1. V₄Cr₃ (No. 8), (010) facet, 5.8-Å-thick slab: BLYP vacuum work function 3.11 eV
2. TlSe-type In₀.₅Ga₀.₅Se, (100) facet, 8.1-Å-thick slab: r²SCAN+SOC vacuum work function 5.13 eV
3. LiRuO3 (R-3c), (11-20) surface, 7.6 Å film: r2SCAN vacuum work function 5.69 eV
4. Fe2CoNi3 (Cmmm), (010) surface, 15.7 Å film: r2SCAN vacuum work function 4.70 eV